Simulation summary

Task: estimate the PBEsol on r2SCAN+rVV10 geometries result for perovskite BaZrO3 with 1 Al for Zr and 1 interstitial H in 8 formula units (lowest arrangement found, stress-free, space group Pm, pseudocubic axes a ≤ b ≤ c) (remark: not checked against measurements; its symmetry isn't settled).
Answer: mean Born effective charge of Ba along a 2.76 e, mean Born effective charge of Ba along b 2.72 e, mean Born effective charge of Ba along c 2.78 e, mean Born effective charge of Zr along a 6.00 e, mean Born effective charge of Zr along b 6.00 e and mean Born effective charge of Zr along c 5.87 e

Task: estimate the r2SCAN result for an In atom (bonded to 6 O at 2.12 to 2.39 Å) in a-InGaZnO (In:Ga:Zn = 1:1:2) (defect-free, quenched sample 8) (remark: such values missed their lab check, which had only other elements; a learned potential made the glass).
Answer: quadrupole coupling C_Q of ¹¹⁵In 175 MHz and field-gradient asymmetry η 0.49

Q: What does PBEsol on HSE06 geometries give for the (Al_{In}–Al_{In}) defect complex in bixbyite diindium trioxide (Ia-3) (charge +1, spin 1/2, on the In site with 6 O at a mean 2.18 Å and the In site with 6 O at a mean 2.19 Å, about C1 symmetry, nucleus: O with 1 Al at 2.13 Å, 3 In at 2.17 to 2.22 Å and 1 O at 2.34 Å, 2.34 Å from the atom with the most spin)?
A: The isotropic ¹⁷O hyperfine coupling a is -27.2 MHz, the axial ¹⁷O hyperfine coupling b (A∥ = a + 2b) is -37.8 MHz, the quadrupole coupling eQVzz/h of ¹⁷O is -3.85 MHz and the net spin on the atom (in its Voronoi cell) is 0.243 electrons.

Q: What does r2SCAN+rVV10 give for the reaction GaCl2* → GaCl* + Cl* (decomposition of an adsorbed fragment; the group's Cl moves to a surface N atom that is two bonds from its site, and its Ga atom bonds to a surface Ga atom that is three or more bonds from its site) at two bonded surface atoms (Ga-H and N-GaCl2) on otherwise clean GaN(10-10) (1.32 nm² cell) (remark: the surface rearranged as it relaxed)?
A: The zero-point correction to the activation barrier is -0.05 eV and the zero-point correction to the reaction energy is 0.00 eV.